Simulation summary

Task: estimate the r²SCAN+rVV10 result for Hf(OEt)4 adsorbed on bare TiN(100) (coverage 0.56 per nm², intact).
Answer: length of the shortest adsorbate-to-surface O-Ti bond 2.19 Å, length of the shortest adsorbate-to-surface Hf-N bond 1.98 Å, largest change in Hf–O bond distance upon adsorption 0.154 Å and largest change in C–O bond distance upon adsorption 0.015 Å